According to r2SCAN, LiCd4Ge5O14(OH) in P-1 has an average QTAIM charge of Li of 0.91 e, an average QTAIM charge of Cd of 1.38 e, an average QTAIM charge of Ge of 2.47 e, an average QTAIM charge of O of -1.30 e and an average QTAIM charge of H of 0.65 e. According to r2SCAN, La3Ag4Sn2Ge2 in Immm has an average QTAIM charge of La of 1.51 e, an average QTAIM charge of Ag of -0.45 e, an average QTAIM charge of Sn of -0.41 e and an average QTAIM charge of Ge of -0.96 e.